Computed values

HSE06 gives La₂NiGaO₆ (P2₁/c) a calculated smallest valence-to-conduction band separation at the same k-point of 2.13 eV.

r2SCAN predicts that TiCrIr₆ (P6̄m2) has an absolute value of the spin moment μS at the Cr site (SOC included) of 2.03 Bohr magnetons.